DFT results

- RuBr2F (space group Immm): r2SCAN+rVV10 formation energy -0.86 eV/atom